Computed values

Zr2Cu in I4/mcm by r²SCAN => ⟨V_Bader⟩(Zr) 19.2 Å^3, ⟨V_Bader⟩(Cu) 18.5 Å^3